Simulation summary

Within DFT (r2SCAN), BaSc4Au4 (P4/nmm) is found to have a maximum atomic magnetic moment μ_max of 0.07 μB, a spontaneous magnetization of 0.03 T, a Fermi-level spin polarization magnitude of 6 % and an energy advantage of parallel spin alignment over the best alternative arrangement of 2 meV per magnetic atom.
Cr2BrCl4F (#1) was studied in r²SCAN+rVV10 (remark: the magnetic order is undecided), where its maximum atomic magnetic moment μ_max equals 2.44 μB, its spontaneous magnetization equals 0.40 T and its energy advantage of parallel spin alignment over the best alternative arrangement equals 0.0 meV per magnetic atom.